First-principles data

## gaseous OsS3⁻, doublet, anion of: osmium trisulfide
PBE0-D3(BJ)//ωB97X-D3(BJ) results
electronic energy of the quartet relative to the doublet: 0.48 eV

## gaseous MoCpMe(CO)⁻, doublet, anion of: carbonyl(cyclopentadienyl)(methyl)molybdenum
r2SCAN-D4//ωB97X-D3(BJ) results
electronic energy of the quartet relative to the doublet: 0.41 eV

## gaseous RuCl2(NH2), name: amidodichlororuthenium
r2SCAN-D4//ωB97X-D3(BJ) results
electronic energy of the quartet relative to the doublet: -0.01 eV

## gaseous WOI2⁻, doublet, anion of: diiodooxotungsten
ωB97M-V//ωB97X-D3(BJ) results
electronic energy of the quartet relative to the doublet: 0.32 eV

## gaseous Ta(NMe2)3⁻, doublet, anion of: tris(dimethylamido)tantalum
PBE0-D3(BJ)//ωB97X-D3(BJ) results
remark: the ion is at best metastable
electronic energy of the quartet relative to the doublet: 0.26 eV

## gaseous Co(SiH3)(CO)⁺, doublet, cation of: carbonyl(silyl)cobalt
ωB97M-V//ωB97X-D3(BJ) results
remark: spin-contaminated
electronic energy of the quartet relative to the doublet: 0.35 eV

## gaseous ZrBr2⁻, doublet, anion of: zirconium dibromide
PBE0-D3(BJ)//ωB97X-D3(BJ) results
remark: a ground state's spin is unsure
electronic energy of the quartet relative to the doublet: -0.07 eV

## gaseous Ir(thd)⁻, doublet, anion of: (2,2,6,6-tetramethyl-3,5-heptanedionato)iridium
PBE0-D3(BJ)//ωB97X-D3(BJ) results
remark: a ground state's spin is unsure
electronic energy of the quartet relative to the doublet: 0.08 eV